Calculated properties

Compound, Symmetry, Case, Functional, Remark, Result
ordered Cd0.5Zn0.5SnO3, R3, +0.75% (10-10) biaxial strain, DFT-LDA, doubtful, harmonic average of the effective mass of holes over crystal directions 2.379 m_0
Rb2CaH4, I4/mmm, -2% (110) biaxial strain, r2SCAN meta-GGA, -, harmonic average of the effective mass of holes over crystal directions 1.573 m_0; elastic strain energy 2.614 meV/atom; avg. in-plane stress (+ = tension) -0.926 GPa
ordered Mg0.5Hg1.5GeSe4, C2, "under biaxial strain of +1.6% in the (001) plane, other dimensions fixed", PBEsol+D3(BJ), -, harmonic average of the effective mass of holes over crystal directions 0.134 m_0; elastic strain energy 4.361 meV/atom; avg. in-plane stress (+ = tension) 1.641 GPa
Sn2S3Se, P3m1, -, PBEsol+D3, doubtful, harmonic average of the effective mass of holes over crystal directions 0.609 m_0
Al2SbBr, Cm, -, PBE+D3(BJ), doubtful, harmonic average of the effective mass of holes over crystal directions 0.827 m_0
ScInAl2N4, P3m1, "-2.25% biaxial strain in the (11-20) plane, other dimensions held", DFT (PBE), -, harmonic average of the effective mass of holes over crystal directions 0.762 m_0; elastic strain energy 15.69 meV/atom; avg. in-plane stress (+ = tension) -8.826 GPa
ordered Ba0.5Sr0.5HfO3, P4/mmm, "under biaxial strain of +1.6% in the (110) plane, other dimensions fixed", DFT (PBE), doubtful, harmonic average of the effective mass of holes over crystal directions 1.192 m_0
Pb2SnHfO6, P4/mmm, -, LAK, doubtful, harmonic average of the effective mass of holes over crystal directions 1.562 m_0
Mg2TiGeO6, R3, with the lattice vectors of Mg2SnGeO6, r2SCAN meta-GGA, doubtful, harmonic average of the effective mass of holes over crystal directions 4.396 m_0
InGa3Al2P6, R3, "+1% strain along the [1-100] axis, no transverse cell relaxation", DFT (PBEsol), -, harmonic average of the effective mass of holes over crystal directions 0.292 m_0; elastic strain energy 0.868 meV/atom; stress along the uniaxial loading direction (positive for tension) 1.429 GPa
Zn2Cl3Br, P3m1, -, DFT-LDA, -, harmonic average of the effective mass of holes over crystal directions 0.742 m_0; Hill-averaged shear modulus G_H 17.62 GPa; Young's modulus (Voigt–Reuss–Hill average) 45.32 GPa; elastic tensor component C11 90.60 GPa; elastic tensor component C12 33.68 GPa
ordered InGa0.5Al0.5O3, P-6m2, +1.6% uniaxial deformation along [0001], DFT (PBE), doubtful, harmonic average of the effective mass of holes over crystal directions 2.048 m_0
ordered Ga0.75Al0.25N, P3m1, "under biaxial strain of +1% in the (0001) plane, other dimensions fixed", DFT-LDA, -, harmonic average of the effective mass of holes over crystal directions 0.506 m_0; elastic strain energy 3.253 meV/atom; avg. in-plane stress (+ = tension) 4.906 GPa
HfSnS2Se2, P3m1, -1.5% (0001) biaxial strain, GLLB-SC, -, harmonic average of the effective mass of holes over crystal directions 0.405 m_0
cubic perovskite SrSnO3, -, -, PBE+U, doubtful, harmonic average of the effective mass of holes over crystal directions 1.008 m_0
rock-salt MgO, -, -1.5% uniaxial deformation along [110], GLLB-SC, -, harmonic average of the effective mass of holes over crystal directions 0.990 m_0
Si2CGe, I-42d, -1% (001) biaxial strain, DFT (PBEsol), -, harmonic average of the effective mass of holes over crystal directions 0.422 m_0; elastic strain energy 2.247 meV/atom; avg. in-plane stress (+ = tension) -2.424 GPa
CdZnSSe, P3m1, -2% biaxial strain in the (0001) plane, DFT (PBEsol), -, harmonic average of the effective mass of holes over crystal directions 0.228 m_0; elastic strain energy 6.469 meV/atom; avg. in-plane stress (+ = tension) -2.085 GPa
Si2CN4, Aea2, +1% (001) biaxial strain, DFT (PBE), doubtful, harmonic average of the effective mass of holes over crystal directions 1.984 m_0
GeSi6C7, R3m, -, r2SCAN meta-GGA, -, harmonic average of the effective mass of holes over crystal directions 0.584 m_0
Na2YSe2F, Cmmm, -, DFT (PBEsol), -, harmonic average of the effective mass of holes over crystal directions 0.815 m_0; Hill-averaged shear modulus G_H 24.82 GPa; Young's modulus (Voigt–Reuss–Hill average) 63.45 GPa; Hill-averaged Poisson ratio 0.278; v_L (polycrystal) 4.701 km/s
Na2As2SnS6, P-3, -, DFT (PBE), -, harmonic average of the effective mass of holes over crystal directions 1.097 m_0
ordered Sr0.5Ca0.5ZrO3, P4/mmm, -, PW91, doubtful, harmonic average of the effective mass of holes over crystal directions 1.225 m_0
Sr3PbTi2O9, P-3m1, -, DFT (PBE), -, harmonic average of the effective mass of holes over crystal directions 1.124 m_0
ordered In0.5Al0.25Ga0.25S0.25Se0.75, P3m1, -0.8% uniaxial deformation along [1-100], PBE+D3(BJ), -, harmonic average of the effective mass of holes over crystal directions 0.263 m_0; elastic strain energy 0.382 meV/atom; stress along the uniaxial loading direction (positive for tension) -0.557 GPa
alpha-Na2CO3, -, "under biaxial strain of +4.5% in the (0001) plane, other dimensions fixed", r2SCAN meta-GGA, doubtful, harmonic average of the effective mass of holes over crystal directions 2.467 m_0
antifluorite Li2S, -, -, DFT (PBE), -, harmonic average of the effective mass of holes over crystal directions 0.731 m_0; Hill-averaged shear modulus G_H 33.04 GPa; Young's modulus (Voigt–Reuss–Hill average) 78.10 GPa; elastic tensor component C11 84.32 GPa; elastic tensor component C12 19.22 GPa
HgPSe2S, -, 2D slab, DFT (PBEsol), -, harmonic average of the effective mass of holes over crystal directions 0.410 m_0
PbBeS2, P3m1, -, mBJ, doubtful, harmonic average of the effective mass of holes over crystal directions 0.611 m_0
Ge4SSe3, Pmc21, -1% uniaxial strain along [100], rev-vdW-DF2, -, harmonic average of the effective mass of holes over crystal directions 0.381 m_0; elastic strain energy 0.345 meV/atom; stress along the uniaxial loading direction (positive for tension) -0.515 GPa
Cs2LiIrC6N6, Fm-3m, "+3.6% biaxial strain in the (001) plane, other dimensions held", DFT-LDA, doubtful, harmonic average of the effective mass of holes over crystal directions 1.984 m_0
BaCaFeH6, F-43m, -, DFT (PBE), doubtful, harmonic average of the effective mass of holes over crystal directions 6.902 m_0